Calculated properties

crystal & space group & case & theory & density of states within about 0.4 eV of the Fermi energy [states/eV per atom] \\
\hline
trigonal In6N3PAs2 & P31m & at 4 GPa & OFR2 & 0.138 \\